Computed values

* Ag3TeSe4 in C2/m: r2SCAN meta-GGA NN Ag–Se separation 2.64 Å, NN Te–Se separation 2.83 Å
* Tl3Pb2NpS6 in C2/m: r²SCAN+rVV10 volume 27 Å^3/atom
* rubidium copper trichloride (RbCuCl3) in C2/c: r²SCAN+rVV10 hull distance 15 meV atom⁻¹, atomization energy per atom 3.22 eV atom⁻¹, crystal density 3.43 g cm⁻³
* La2FeIrSi4 in Amm2: r2SCAN meta-GGA mean Bader atomic volume of lanthanum 20.9 Å³, mean Bader atomic volume of iron 13.5 Å³, mean Bader atomic volume of iridium 23.3 Å³, mean Bader atomic volume of silicon 17.7 Å³
* Y2ZnAl3 in Fmmm: r2SCAN meta-GGA occupation n_4d per Y atom 2.3, normalized first moment of the occupied Y 4d projected density of states about EF -1.92 eV, occupation n_3d per Zn atom 9.9, normalized first moment of the occupied Zn 3d projected density of states about EF -7.43 eV, occupation n_3p per Al atom 2.4, normalized first moment of the occupied Al 3p projected density of states about EF -2.50 eV
* MnPd7 in Fm-3m: r2SCAN meta-GGA 450 nm reflectance 59 %, 550 nm reflectance 63 %, 633 nm reflectance 70 %, 650 nm reflectance 71 %
* AgTa4Te8 in R-3m: r²SCAN+rVV10 occupation n_5p per Te atom 4.2, normalized first moment of the occupied Te 5p projected density of states about EF -3.54 eV
* ordered ScIn0.75Ga0.25 in P4/mmm: r2SCAN meta-GGA volume 21 Å^3/atom
* Sr3SbAs in P2_1/c: r²SCAN+rVV10 hole effective mass along b 0.74 m_0, mh at 4° to [001] 2.7 m_0, mh* (4° from a*) 8.7 m_0
* La2ZnSnS5 in Cmc2_1: r2SCAN meta-GGA occupation n_5d per La atom 1.7, occupation n_4f per La atom 0.2, centre of gravity of the occupied La 4f states with respect to the top of the valence band -2.39 eV, occupation n_3d per Zn atom 10, centre of gravity of the occupied Zn 3d states with respect to the top of the valence band -7.05 eV, occupation n_5s per Sn atom 1.9
* PdAuSi in F-43m: r2SCAN meta-GGA formation energy per atom -0.3 eV atom⁻¹
* C3H3F3NNaO3S in Pnma: r²SCAN+rVV10 average Na Bader charge 0.91 e, average C Bader charge 0.95 e, average O Bader charge -1.41 e, average N Bader charge -1.39 e, average H Bader charge 0.12 e, average S Bader charge 3.53 e
* Pb4MgTi2WO12 in I4/mmm: r2SCAN meta-GGA n-type DOS effective mass 1.9 m_0, 300 K effective density of conduction-band states NC 6.8e+19 per cm³, energy offset of the second conduction band from the first 0.20 eV, mh 0.51 m_0, valence-band density-of-states effective mass 1.0 m_0, valence-band effective DOS at 300 K 2.6e+19 per cm³
* Zr5In2Si2 in Cmce: r2SCAN meta-GGA electric field gradient Vzz at In 13.6 ×10²¹ V/m², (Vxx − Vyy)/Vzz at the In site 0.19, magnitude of the In quadrupole coupling constant 254 MHz, position of the highest-frequency peak in the indium NQR spectrum 42.3 MHz, electric field gradient Vzz at Si 1.59 ×10²¹ V/m², (Vxx − Vyy)/Vzz at the Si site 0.29
* FePd2O6 in P-31m: r²SCAN+rVV10 shear modulus G 43.8 GPa, Young's modulus 110 GPa, Poisson ratio (ν) 0.26, crystal density 6.07 g cm⁻³, incompressibility K 44.8 GPa, elastic anisotropy (universal index) 8.1
* CsBe2MnCl8 in P-1: HSE06 hybrid DFT calculated band-gap energy 1.1 eV
* SrCa3Pt in Cm: r2SCAN meta-GGA DOS(EF) 0.54 per eV per atom
* SrMg3Au2 in P6/mmm: r2SCAN meta-GGA width of the hyperbolic region 0.00 eV, average interband dielectric loss factor ε″ over the 800–2500 nm band 51
* KSe3 in C2: r²SCAN+rVV10 occupation n_3p per K atom 6.0, centre of gravity of the occupied K 3p states with respect to the top of the valence band -14.02 eV, occupation n_4p per Se atom 4.3, centre of gravity of the occupied Se 4p states with respect to the top of the valence band -3.08 eV
* LiVPO4 in Cmcm: r²SCAN+U shifted to the HSE06 gap long-wavelength index of refraction 1.73, high-frequency dielectric constant 2.99, refractive index at a wavelength of 589 nm 1.75, Δn (long-wavelength limit) 0.046, birefringence at 589 nm 0.051, Abbe's number 58
* CaPd(PO4)2 in P-3: r2SCAN meta-GGA volume 11 Å^3/atom
* Ga2GeTe in I-42d: GW (G0W0@r²SCAN) calculated lowest direct bandgap 1.18 eV, Z factor at the valence band edge 0.76, renormalisation factor Z at the conduction-band minimum 0.77, calculated E_gap with SO coupling 1.01 eV, calculated direct band gap with SOC 1.01 eV
* C10H11Cl5N2Re in P2_1/m: r²SCAN+rVV10 absolute local spin moment on Re including SOC 1.51 μ_B
* Zr4As3 in I-43d: r2SCAN meta-GGA 450 nm reflectance 39 %, 550 nm reflectance 51 %, 633 nm reflectance 55 %, 650 nm reflectance 56 %